Computed values

a free-standing (0001) film of 6 cation layers cut from wurtzite (P63mc) ZnO, 2×2 cell, with 3 × (NH2⁻ added on the positive face and H⁺ added on the negative face) per 36 Å² cell by r²SCAN+rVV10 (remark: not checked against measurements; unsure, as the film's gap is nearly or fully closed in r2SCAN+rVV10; rough) => triplet energy relative to the singlet 0.7 eV
gaseous AgI, name: silver monoiodide by binary-encounter-Bethe (BEB) theory on G0W0 levels//ωB97X-D3(BJ) (remark: not checked against measurements) => total cross section for ionization by electron impact at 70 eV 11.7 Å², total cross section for ionization by electron impact at 100 eV 11.0 Å², total cross section for ionization by electron impact at 200 eV 8.56 Å², total cross section for ionization by electron impact at 500 eV 5.03 Å², total cross section for ionization by electron impact at 1000 eV 3.06 Å²
low-density SiO2 glass, reaction Si-O + H2 → Si-H + H-O of one molecule with one Si-O bond, at one 1.62 Å bond picked for a low transition state, with the attacked Si bonded to 4 O, and the leaving O to 2 Si at an angle of 129° to the bond by PBE0-D3(BJ) on r²SCAN+rVV10 geometries (remark: barely checked against measurements; the glass is a bond-switching model; probably about 0.2 eV too low, to judge by coupled cluster on molecules) => barrier height ΔE‡ relative to the infinitely separated molecule and glass 2.02 eV, E_act with respect to the molecule's most favorable state next to the bond 2.14 eV
β-Si3N4(0001) (NH2: 6.0/nm², NH: 6.0/nm²), reaction N-AlMe(OiPr)* + N2H4 → N-Al(OiPr)(NHNH2)* + CH4 (co-reactant's ligand exchange; following N-H* + AlMe2(OiPr) → N-AlMe(OiPr)* + CH4; the grafted Al is bonded to one N and two NH2 of the surface), 1.50 nm² cell by transition-state theory on rev-vdW-DF2//r²SCAN+rVV10 (remark: r2SCAN+rVV10 missed its lab check on barriers; a lower path may exist) => log10 of the reaction rate per free site (s⁻¹) from the gas phase at 1 Torr and 100 °C -6.4, log10 of the reaction rate per free site (s⁻¹) from the gas phase at 1 Torr and 200 °C -4.4, log10 of the reaction rate per free site (s⁻¹) from the gas phase at 1 Torr and 300 °C -3.0, log10 of the reaction rate per free site (s⁻¹) from the gas phase at 1 Torr and 400 °C -2.1, log10 of the first-order rate constant in s⁻¹ for barrier crossing from the adsorbed state at 100 °C -1.9, log10 of the first-order rate constant in s⁻¹ for barrier crossing from the adsorbed state at 200 °C 1.3
CH3CH2I* → CH3CHI* + H* on Cp-precovered Mo(110) (2.3 Cp/nm²), 1.75 nm² cell by rev-vdW-DF2 (remark: this method missed its lab check on clean surfaces' barriers; only an estimate, as no saddle converged; a reactant or product has no intact minimum; further bonds break past the saddle) => activation energy from the adsorbed reactant 0.31 eV
clean amorphous HfO2 after replacing O with 2 Br at 0.8 nm⁻², recoil ejection of Hf from the surface, kick along the outward normal to the Hf atom, which has 5 Hf-O and 1 Hf-Br bonds to the surface and lies 1.65 Å below the highest atom, 1.19 nm² cell at 0 K, one trajectory after a recoil of 19.2 eV, the departing fragment being the kicked atoms with any ligands that hung on them, less any that have broken away by r²SCAN molecular dynamics (remark: a learned potential made the glass) => μ of the departing fragment within its integration spheres at 109.49 fs 0.00 μB, μ of the departing fragment within its integration spheres at 145.04 fs 0.00 μB, μ of the departing fragment within its integration spheres at 184.38 fs 0.00 μB, μ of the departing fragment within its integration spheres at 212.8 fs 0.00 μB, μ of the departing fragment within its integration spheres at 244.82 fs 0.01 μB, μ of the departing fragment within its integration spheres at 286.74 fs 0.04 μB
W(110) with one threefold-site O atom per two top-layer W atoms (2×1 periodicity), surface W atom (bonded to 2 O and 10 W, and to C of the adsorbate; 1.1 Å below the adsorbate-free surface's top heavy atom) beside the adsorbed product of the step ZnEt2 → ZnEt* + Et*, coverage 0.88 per nm² by RPBE ΔSCF on r²SCAN+rVV10 geometries (remark: its lab check passed, but had no case like this; the product may have lower forms) => W 4f7/2 binding energy (referenced to the Fermi level, calibrated to one measured line) 31.85 eV, binding energy offset of the tungsten 4f7/2 photoemission peak from the substrate's own peak 0.46 eV
nitrided SiO2 on the polar faces of 4H-SiC, Si atom (bonded to 3 O at 1.65 to 1.66 Å and 1 Si at 2.58 Å; 1.6 Å from the defect's centre; 5.2 Å into the amorphous SiO2 from the interface at the Si face (0001) of 4H-SiC) at an O vacancy (charge 0; 3.9 Å into the amorphous SiO2 from the interface at the Si face (0001) of 4H-SiC) in a stack by r²SCAN ΔSCF on HSE06 geometries (remark: atoms' shifts narrowly missed their lab check; one small model of the interface; the frozen core made Si's shifts 12% too large in test molecules; includes this model's interface dipole) => Si 2p core-level shift relative to the mean binding energy inside defect-free 4H-SiC 2.15 eV
hexagonal La2O3 (P-3m1, trigonal), vanadium-for-La substitution, net spin 1 μB at charge +1 and 2 μB at charge 0 by DFT-r2SCAN (remark: such values missed their lab check) => E_rel (q = +1, from the q = 0 geometry) 1.24 eV, Huang–Rhys S of the final charge state +1 after a vertical transition at the geometry of charge state 0 28, ħΩ (charge +1, +1/0 configuration coordinate) 39 meV, E_rel (q = 0, from the q = +1 geometry) 1.18 eV, Huang–Rhys S of the final charge state 0 after a vertical transition at the geometry of charge state +1 29, ħΩ (charge 0, +1/0 configuration coordinate) 36 meV
amorphous InGaZnO_x (In/Ga/Zn molar ratio 4/2/3), In atom (bonded to 5 O; to 6 O without the defect; 2.40 Å from the defect) at an O vacancy (charge 0; the missing O was bonded to 1 In, 1 Ga and 2 Zn; nearest metals Ga at 1.5 Å, Zn at 1.7 Å, Zn at 2.1 Å, In at 2.4 Å and Zn at 3.4 Å) by HSE06 on r²SCAN geometries (remark: such values missed their lab check, which had only other elements; a learned potential made the glass) => ¹¹⁵In quadrupole coupling C_Q (eQV_zz/h) 280 MHz
wurtzite AlN, Ca-for-Al substitution adjacent to a Li-for-Al substitution (Ca_{Al}–Li_{Al}), charge 0, spin 1/2, about C1 symmetry, nucleus: Al with 4 N at 1.84 to 1.96 Å, 2.79 Å from the atom with the most spin by DFT-HSE06 (remark: the isotropic part lacks core polarization) => smallest-magnitude principal value of the ²⁷Al hyperfine tensor -2.23 MHz, intermediate-magnitude principal value of the ²⁷Al hyperfine tensor -8.02 MHz, ²⁷Al principal hyperfine constant Aii (largest in magnitude) -8.59 MHz
cubic SrO (Fm-3m, cubic), mode I cleavage on (211), with a stepped cut in a cell of 7.30 × 8.94 Å by r²SCAN+rVV10 on r²SCAN geometries (remark: not checked against measurements; may depend on the slab's thickness) => relaxed cleavage energy (sum over both faces, most stable structure found in r2SCAN) 2.94 J m-2
(2×1)-reconstructed Si0.5Ge0.5(100) surface with each dimer atom terminated by one fluorine atom, etch step (*Ge)(*Si)(*SiF)GeF + F2(g) → (*Ge)(*Si)GeF2 + *SiF2 (F2 breaking the Ge-Si dimer bond), at the Ge that starts bonded to F at 1.75, Si at 2.40, Si at 2.47 and Ge at 2.44 Å, whose 2.47 Å bond breaks, 1.22 nm² cell by r²SCAN+rVV10 (remark: one random arrangement of the alloy) => outward dipole difference per cell, μ_final − μ_initial, between the surfaces after and before the step, with any gaseous product desorbed -0.02 e Å
polar orthorhombic Hf0.5Zr0.5O2(111) thin film (space group Pca2_1) with platinum (111) top and bottom electrodes shorted together, 6 cation planes thick, ordered alloy, fcc Pt strained to fit the film, abrupt single-domain model, polarization counted from cubic fluorite, with 1/2 O removed and 1/2 N added for each outermost cation at its top interface, polarized away from the top interface by LDA on r²SCAN+rVV10 geometries (remark: the same calculation in HSE06 missed its lab check) => electron Schottky barrier height with polarization pointing away from the interface 1.74 eV, EC − EF at the interface that the polarisation points towards 1.97 eV, Schottky barrier for holes ΦBp (P away from the contact) 2.24 eV, φBp at the interface where P points from the film into the electrode 2.01 eV
second intermediate in the aqueous oxidation of the Si-Ge bond of SiF3-Ge(GeH3)3 (a cluster model of SiGe) by peracetic acid, 3 further explicit waters, etchant at 1 mol/L, multistep oxidation; at this point: adduct by B3LYP-D4/C-PCM => distance between the central Si and the leaving Ge 2.425 Å
α phase of the clean GaAs(001)-c(4×4) surface, reaction AsH2C(CH3)3(g) → AsHC(CH3)3* + H* (dissociative adsorption; AsHC(CH3)3 goes to the Ga atom and H to the As atom) at the two atoms of one dimer (bare Ga and bare As), the dimer is the middle one of its block, 1.28 nm² cell by transition-state theory on rev-vdW-DF2//r²SCAN+rVV10 (remark: r2SCAN+rVV10 missed its lab check on barriers) => log₁₀ of the first-order rate constant for reaction from the adsorbed state, in s⁻¹, at 400 °C 4.4, log₁₀ of the first-order rate constant for reaction from the adsorbed state, in s⁻¹, at 550 °C 6.0, log₁₀ of the first-order rate constant for reaction from the adsorbed state, in s⁻¹, at 700 °C 7.1